DFT results

crystal, case, theory, remark, result
amorphous SiO2 with 4.1 OH per nm², "C atom (in a molecule with no bond to the surface; bonded to 3 H and O) of intact adsorbed SiMe3(OMe), coverage 0.69 per nm²", HSE06 ΔSCF on r2SCAN+rVV10 geometries, "not checked against measurements; one small patch, and a learned potential made the glass; the surface is metastable, as it has a lower form", core-level C 1s binding-energy shift (relative to C bonded to 3 H and O in gaseous SiMe3(OMe)) -0.39 eV
amorphous Al2O3 bearing 7.2 OH groups per square nanometer, "C atom (bonded to 3 H and Al; one of 2 alike) of intact adsorbed AlMe2Cl, areal coverage of 0.90 per square nanometer", r2SCAN ΔSCF on r2SCAN+rVV10 geometries, "not checked against measurements; one small patch, and a learned potential made the glass; the surface is metastable, as it has a lower form; a bond of the surface opens", chemical shift of the carbon 1s binding energy relative to carbon bound to 3 H and Al in vapour-phase dimethylaluminium chloride -1.45 eV; initial-state part of the C 1s shift (relative to C bonded to 3 H and Al in gaseous AlMe2Cl) -0.82 eV; final-state (screening) part of the C 1s shift (relative to C bonded to 3 H and Al in gaseous AlMe2Cl) -0.63 eV